Calculated properties

With DFT-r2SCAN, we obtain for the complex formed by interstitial Cl and a substitutional C impurity in silicon-I (in the q = -1 charge state) (remark: such values missed their lab check; one k-point can split like atoms by about 0.3 eV; the frozen core may make Si's shifts 10 to 20% too large) an average change in silicon 2p binding energy from its perfect-crystal value for 3 atoms 4.6 Å from the defect center (initial-state approximation) of -0.39 eV and an average change in silicon 2p binding energy from its perfect-crystal value for 3 atoms 6.0 Å from the defect center (initial-state approximation) of -0.39 eV.

With DFT-r2SCAN, we obtain for the complex formed by a S substitutional on O and a B substitutional on Si in alpha-quartz silicon dioxide (P3₂21, no. 154) (in the q = -1 charge state) (remark: such values missed their lab check; the frozen core may make Si's shifts 10 to 20% too large) a ΔE_B(Si 2p) w.r.t. perfect bulk (initial-state approx., 1 atom, 2.7 Å from defect center) of -1.19 eV, a ΔE_B(Si 2p) w.r.t. perfect bulk (initial-state approx., 1 atom, 3.1 Å from defect center) of -1.00 eV, a ΔE_B(Si 2p) w.r.t. perfect bulk (initial-state approx., 1 atom, 3.3 Å from defect center) of -1.05 eV, a ΔE_B(Si 2p) w.r.t. perfect bulk (initial-state approx., 1 atom, 3.4 Å from defect center) of -1.04 eV and a ΔE_B(Si 2p) w.r.t. perfect bulk (initial-state approx., 1 atom, 3.9 Å from defect center) of -0.67 eV.